DFT results

[r²SCAN+rVV10] Al_3 on clean TaC(100), most stable configuration found, no reaction with the surface (remark: this method missed its lab check): binding energy per atom against isolated adatoms (positive if bound) = 0.27 eV, energy to detach one atom as an isolated adatom = 0.27 eV, energy per atom relative to the bulk metal = 0.12 eV, binding energy per atom against free atoms (positive if bound) = 3.62 eV
[RPBE ΔSCF on r²SCAN+rVV10 geometries] θ-TaN(0001), with a full layer of NH in the places of the next N, surface N atom (bonded to 3 Ta, and to Hf of the adsorbate; level with the adsorbate-free surface's top heavy atom) beside the adsorbed product of the step N-H* + Hf(NMe2)4 → N-Hf(NMe2)3* + HNMe2, θ = 1.12 nm⁻² (remark: its lab check passed, but had no case like this; an idealized termination; the program warned about the relaxation's electronic state; the slab is probably too thin, so it may be 0.4 eV off; the product may have lower forms): core-level N 1s binding energy (from the Fermi level, calibrated to one measured line) = 395.66 eV, core-level N 1s binding-energy shift (relative to the substrate's own line) = -2.37 eV